DFT results

At the DFT-r2SCAN level, HfZrAl2 in P4/mmm shows a calculated electronic band gap E_g with SOC included of 0.00 eV.
According to r²SCAN shifted to the HSE06 gap, SrRuSbO6 in P312 has a calculated excess of the optical onset over the energy gap of 0.07 eV, a lowest photon energy with direct absorption coefficient α_dir ≥ 10 μm⁻¹ of 2.96 eV, an α_direct at λ = 589 nm of 0.00 per μm and a limiting efficiency of a 0.5-micrometre-thick solar cell based on the direct absorption spectrum of 8.3 %.
At the r²SCAN+rVV10 level, AuPbSb in P63mc shows an average atomic basin volume of gold from Bader analysis of 26.0 Å^3, an average atomic basin volume of lead from Bader analysis of 26.9 Å^3 and an average atomic basin volume of antimony from Bader analysis of 27.8 Å^3.
At the r²SCAN+rVV10 level, C24H30N4O6P2 in P-1 shows a single-crystal elastic constant C24 of 8.7 GPa, a single-crystal elastic constant C25 of 6.9 GPa, a single-crystal elastic constant C26 of 13.6 GPa, a single-crystal elastic constant C34 of 0.2 GPa, a single-crystal elastic constant C35 of 4.0 GPa and a single-crystal elastic constant C36 of 3.4 GPa.
According to r²SCAN+U, LiYbFeF6 in P-1 has a n(Yb 5d) per atom summed over filled states of 0.8, a centre of gravity of the occupied Yb 5d states with respect to the top of the valence band of -5.90 eV, a n(Yb 4f) per atom summed over filled states of 13.2, a centre of gravity of the occupied Yb 4f states with respect to the top of the valence band of -1.60 eV, a n(Fe 3d) per atom summed over filled states of 6.0 and a centre of gravity of the occupied Fe 3d states with respect to the top of the valence band of -4.56 eV.
At the DFT-r2SCAN level, Sr2PtCu in P21/m (remark: metallic, and in good metals electrons carry most of the heat) shows a Pugh's ductility index (B/G) of 1.87, a speed of longitudinal sound waves of 3.28 km s⁻¹, a transverse sound velocity of 1.83 km s⁻¹, a v_m of 2.04 km s⁻¹, a T_D of 202 K and a minimum lattice contribution to the thermal conductivity of 0.43 W m⁻¹ K⁻¹.
At the r²SCAN+U level, LiPbUCl6 in P-31c shows a m*_h,∥c of 41 mₑ.
At the DFT-r2SCAN level, Eu3Rh2H12 in P-3m1 shows a first-neighbor distance r(Rh–H) of 1.65 Å and a first-neighbor distance r(Eu–H) of 2.51 Å.
At the DFT-r2SCAN level, PbTaSbO6 in P-31c shows an n-type DOS effective mass of 0.56 mₑ, an effective DOS N_c (T = 300 K) of 1.1e+19 cm⁻³, a splitting between the lowest and second-lowest conduction bands of 0.27 eV, a valence-band hole effective mass of 0.72 mₑ, a m_h* (DOS) of 0.71 mₑ and an effective DOS N_v (T = 300 K) of 1.5e+19 cm⁻³.
At the DFT-r2SCAN level, Mg2AgGa2 in P4/mbm shows a closest Ga–Ga contact distance of 2.53 Å, a first-neighbor distance r(Ag–Ga) of 2.62 Å and a first-neighbor distance r(Mg–Ga) of 2.81 Å.
At the DFT-r2SCAN level, BiHP4O12 in P-1 shows a n(P 3p) per atom summed over filled states of 1.1, a centre of gravity of the occupied P 3p states with respect to the top of the valence band of -5.92 eV, a n(O 2p) per atom summed over filled states of 5.0 and a centre of gravity of the occupied O 2p states with respect to the top of the valence band of -3.09 eV.
At the DFT-r2SCAN level, TcAlGe in I4mm shows an electron eff. mass (ab plane) of 0.59 mₑ and a conduction-band effective mass along c of 0.35 mₑ.